DFT results

With r²SCAN, we obtain for interstitial F in Mo2C (Pbcn) (most stable site, F next to 3 Mo and 1 C) (remark: rough, from a coarse k-mesh) a relaxation volume of 9.9 Å³.
With HSE06, we obtain for Os on the Zn site in ZnO (most stable geometry for each charge state) (remark: not checked against measurements) a relaxation volume (charge +3, Fermi level at the valence band top) of 18.0 Å³, a relaxation volume (charge +3, Fermi level at the conduction band bottom) of 25.7 Å³, a slope of the formation energy with tensile biaxial strain in the (001) plane (charge +3, Fermi level at the valence band top) of -261 meV/%, a slope of the formation energy with tensile strain under uniaxial stress along [100] (charge +3, Fermi level at the valence band top, minimum over orientations) of -75 meV/% and a slope of the formation energy with tensile strain under uniaxial stress along [100] (charge +3, Fermi level at the valence band top, maximum over orientations) of -72 meV/%.
With HSE06, we obtain for Zn on the Ga site paired with H in an interstitial position in GaSb (most stable geometry for each charge state) (remark: not checked against measurements) a relaxation volume (charge 0) of 11.8 Å³, a slope of the formation energy with tensile biaxial strain in the (001) plane (charge 0) of -46 meV/%, a slope of the formation energy with tensile strain under uniaxial stress along [110] (charge 0, minimum over orientations) of -27 meV/% and a slope of the formation energy with tensile strain under uniaxial stress along [110] (charge 0, maximum over orientations) of -18 meV/%.
Calculations on Si on Hf's site next to a vacancy of Hf in HfSiO4 (I41/amd) (in its lowest form at each charge) with r²SCAN (remark: not checked against measurements) yield a relaxation volume (charge -1, Fermi level at the valence band top) of 5.2 Å³ and a relaxation volume (charge -1, Fermi level at the conduction band bottom) of 1.2 Å³.
With r²SCAN, we obtain for Al on the Hf site paired with Si on the Hf site in baddeleyite-type HfO2 (most stable geometry for each charge state) (remark: not checked against measurements) a relaxation volume (charge -1, Fermi level at the valence band top) of -3.5 Å³, a relaxation volume (charge -1, Fermi level at the conduction band bottom) of -4.4 Å³, a slope of the formation energy with tensile biaxial strain in the (001) plane (charge -1, Fermi level at the valence band top) of 302 meV/% and a slope of the formation energy with tensile strain under uniaxial stress along [100] (charge -1, Fermi level at the valence band top) of 62 meV/%.
With DD-r2SCAN, we obtain for Cd on the Ga site paired with Mg on the Ga site in GaP (most stable geometry for each charge state) (remark: not checked against measurements) a relaxation volume (charge -1, Fermi level at the valence band top) of 16.2 Å³, a relaxation volume (charge -1, Fermi level at the conduction band bottom) of 19.0 Å³, a slope of the formation energy with tensile biaxial strain in the (001) plane (charge -1, Fermi level at the valence band top, minimum over orientations) of -129 meV/%, a slope of the formation energy with tensile biaxial strain in the (001) plane (charge -1, Fermi level at the valence band top, maximum over orientations) of -57 meV/%, a slope of the formation energy with tensile strain under uniaxial stress along [110] (charge -1, Fermi level at the valence band top, minimum over orientations) of -73 meV/% and a slope of the formation energy with tensile strain under uniaxial stress along [110] (charge -1, Fermi level at the valence band top, maximum over orientations) of 17 meV/%.
With PBEsol, we obtain for the Ge–vacancy pair in Pt (in the lowest-energy configuration along its migration path) (remark: this method missed its lab check) a relaxation volume of -7.1 Å³.
With DD-r2SCAN, we obtain for C on O's site next to a vacancy of O in theta-Al2O3 (C2/m) (in the lowest form on its migration path) (remark: a rival form or path lies close; not checked against measurements) a relaxation volume (charge -2, Fermi level at the valence band top) of 8.3 Å³ and a relaxation volume (charge -2, Fermi level at the conduction band bottom) of -6.1 Å³.
Calculations on He migration by the interstitial mechanism in Co (P63/mmc) (ferromagnetic, at the highest saddle for diffusion in three dimensions, He next to 3 Co) with RPBE (remark: rough, from a coarse k-mesh) yield a relaxation volume of 8.6 Å³.
Calculations on S on the O site paired with an O-site vacancy in β-Ga2O3 (in the lowest-energy configuration along its migration path) with HSE06 (remark: a rival form or path lies close; not checked against measurements) yield a relaxation volume (charge 0) of 6.9 Å³.
With r²SCAN, we obtain for interstitial Ca in wurtzite BeO (P63mc) (in the lowest form on its migration path) (remark: depends on the cell's size; not checked against measurements) a relaxation volume (charge +2, Fermi level at the valence band top) of 23.6 Å³ and a relaxation volume (charge +2, Fermi level at the conduction band bottom) of 39.4 Å³.
Calculations on Mg on the Al site paired with Ti on the Al site in AlN (most stable geometry for each charge state) with HSEsol (remark: not checked against measurements) yield a relaxation volume (charge -1, Fermi level at the valence band top) of 9.1 Å³, a relaxation volume (charge -1, Fermi level at the conduction band bottom) of 2.3 Å³, a slope of the formation energy with tensile biaxial strain in the (001) plane (charge -1, Fermi level at the valence band top) of -373 meV/%, a slope of the formation energy with tensile strain under uniaxial stress along [100] (charge -1, Fermi level at the valence band top, minimum over orientations) of -134 meV/% and a slope of the formation energy with tensile strain under uniaxial stress along [100] (charge -1, Fermi level at the valence band top, maximum over orientations) of -126 meV/%.
With r²SCAN, we obtain for Ga on the Si site paired with vanadium on the Si site in 4H-SiC (most stable geometry for each charge state) (remark: the pair may not be bound; not checked against measurements) a relaxation volume (charge -2, Fermi level at the valence band top) of 10.7 Å³, a relaxation volume (charge -2, Fermi level at the conduction band bottom) of 9.9 Å³, a slope of the formation energy with tensile biaxial strain in the (001) plane (charge -2, Fermi level at the valence band top) of -254 meV/% and a slope of the formation energy with tensile strain under uniaxial stress along [100] (charge -2, Fermi level at the valence band top) of -102 meV/%.
With HSE06, we obtain for a Ge vacancy paired with H in an interstitial position in Ge (most stable geometry for each charge state) a relaxation volume (charge -2, Fermi level at the valence band top) of -9.4 Å³, a relaxation volume (charge -2, Fermi level at the conduction band bottom) of -25.8 Å³, a slope of the formation energy with tensile biaxial strain in the (001) plane (charge -2, Fermi level at the valence band top, minimum over orientations) of 34 meV/%, a slope of the formation energy with tensile biaxial strain in the (001) plane (charge -2, Fermi level at the valence band top, maximum over orientations) of 99 meV/%, a slope of the formation energy with tensile strain under uniaxial stress along [110] (charge -2, Fermi level at the valence band top, minimum over orientations) of 1 meV/% and a slope of the formation energy with tensile strain under uniaxial stress along [110] (charge -2, Fermi level at the valence band top, maximum over orientations) of 96 meV/%.
Calculations on substitutional S paired with substitutional Sn in Si (most stable geometry for each charge state) with r²SCAN yield a relaxation volume (charge +2, Fermi level at the valence band top) of 11.8 Å³, a relaxation volume (charge +2, Fermi level at the conduction band bottom) of 6.1 Å³, a slope of the formation energy with tensile biaxial strain in the (001) plane (charge +2, Fermi level at the valence band top) of -90 meV/%, a slope of the formation energy with tensile strain under uniaxial stress along [110] (charge +2, Fermi level at the valence band top, minimum over orientations) of -44 meV/% and a slope of the formation energy with tensile strain under uniaxial stress along [110] (charge +2, Fermi level at the valence band top, maximum over orientations) of -41 meV/%.
Calculations on S in an interstitial position in TiAlN2 (I41/amd, tetragonal) (S replaces N and the displaced N goes off-lattice (lowest-energy site), neighbours 3 Al/3 Ti/2 N) with r²SCAN (remark: rough, from a coarse k-mesh) yield a relaxation volume of 21.9 Å³.